DFT results

Compound & Space group & Functional & Result \\
\hline
gold monosulfide (AuS) & Fm-3m, #225 & PBE & K_0 99 GPa \\
BeHg2Cd2Te5 & R3m & PBEsol+D3(BJ) & heat of formation -0.13 eV/atom \\